Calculated properties

PdAu (R-3m), (4+4) SL | DFT-HSE06 | density of states within about 0.4 eV of the Fermi level: 0.487 states/eV per atom
CoIrAl2 (P4/mmm), (3+3) SL | DFT-PBEsol | density of states within about 0.4 eV of the Fermi level: 0.324 states/eV per atom | spin polarisation near the Fermi level: 11.77 % | largest spin moment on one atom: 0.294 μB
AgRuRh2Co2 (Pm), 2 + 2 superlattice | DFT-PBEsol | density of states within about 0.4 eV of the Fermi level: 1.308 states/eV per atom | spin polarisation near the Fermi level: -13.72 % | largest spin moment on one atom: 1.700 μB
MnCoZn2 (P4/mmm) | AM05 | density of states within about 0.4 eV of the Fermi level: 0.700 states/eV per atom | spin polarisation near the Fermi level: -46.51 % | largest spin moment on one atom: 3.058 μB
TiNb (Pmmn) | DFT-PBEsol | density of states within about 0.4 eV of the Fermi level: 1.641 states/eV per atom
Y3ZrRh4 (P4/mmm) | MS0 | density of states within about 0.4 eV of the Fermi level: 0.524 states/eV per atom
Cu5In (P-62m) | DFT-r2SCAN | density of states within about 0.4 eV of the Fermi level: 0.283 states/eV per atom
ordered Mg2.5Cd2.5Y (Pmma), (2+2) SL | DFT-PBEsol | density of states within about 0.4 eV of the Fermi level: 0.516 states/eV per atom
1T-LiTiS2 (P-3m1) | DFT-r2SCAN | density of states within about 0.4 eV of the Fermi level: 0.500 states/eV per atom
Pd2AgGa (P4/mmm) | DFT-PBEsol | density of states within about 0.4 eV of the Fermi level: 0.291 states/eV per atom
3R-TaS2 | SCAN | density of states within about 0.4 eV of the Fermi level: 0.614 states/eV per atom
NaCl-type HgTe | HSE12s | density of states within about 0.4 eV of the Fermi level: 0.451 states/eV per atom